We ran DFT-r2SCAN on BaPtSrZn [Amm2] and found that its density is 6.58 g/cm^3, its formation energy ΔE_cp relative to the most competing phases is 40 meV atom⁻¹, its cohesive energy (E_coh) is 3.34 eV/atom and its N(E_F) is 0.58 per eV per atom.
When BaCu3Ge2 [C2/m] is calculated with DFT-r2SCAN, the density is 6.88 g/cm^3, the formation energy ΔE_cp relative to the most competing phases is 54 meV atom⁻¹, the cohesive energy (E_coh) is 3.84 eV/atom and the N(E_F) is 0.38 per eV per atom.
We ran DFT-r2SCAN on CuGaGeS4 [I-4] and found that its density is 3.93 g/cm^3, its formation energy ΔE_cp relative to the most competing phases is 2 meV atom⁻¹ and its cohesive energy (E_coh) is 3.78 eV/atom. When CuGaGeS4 (tetragonal) is measured, the density is 3.88 g/cm³ (calculated from lattice parameters, X-ray).
When AlO4Sr2 [I4/mmm] is calculated with DFT-r2SCAN, the density is 4.91 g/cm^3, the formation energy ΔE_cp relative to the most competing phases is 60 meV atom⁻¹, the cohesive energy (E_coh) is 5.56 eV/atom and the N(E_F) is 0.32 per eV per atom.